formula  case  method  remark  initial-state C 1s binding-energy shift from the perfect crystal (mean over 3 atoms 2.4 Å from the defect's centre) [eV]  initial-state Si 2p binding-energy shift from the perfect crystal (mean over 2 atoms 2.8 Å from the defect's centre) [eV]  initial-state Si 2p binding-energy shift from the perfect crystal (one atom 2.9 Å from the defect's centre) [eV]  initial-state C 1s binding-energy shift from the perfect crystal (mean over 5 atoms 3.3 Å from the defect's centre) [eV]  initial-state Si 2p binding-energy shift from the perfect crystal (mean over 2 atoms 3.6 Å from the defect's centre) [eV]  initial-state Si 2p binding-energy shift from the perfect crystal (mean over 2 atoms 3.8 Å from the defect's centre) [eV]
4H-SiC  substitutional Cl impurity at the C site next to a substitutional Ga impurity at the Si site, 4H polytype, charge +2, on the C site with 4 Si at 1.89 Å and the Si site with 4 C at 1.89 to 1.90 Å  r²SCAN  such values missed their lab check  0.47  1.67  1.73  1.02  0.46  0.48